Computed values

Q³ α-cristobalite SiO₂(101) surface (4.9 SiOH nm⁻²), band of the antisymmetric Ir-C stretch of CH bonded to two C and Ir (mixed with the rock of CH2 bonded to two C; the lower in wavenumber of 2 such; one mode per cell) at the reacting site after the step O-H* + Ir(EtCp)(cod) → O-Ir(cod)* + EtCpH (cod = 1,5-cyclooctadiene), cell area 1.6 nm²
functional: GGA-PBEsol
remark: another conformer than in r2SCAN+rVV10; the product may have lower forms
average length of the bonds undergoing the stretching vibration: 2.071 Å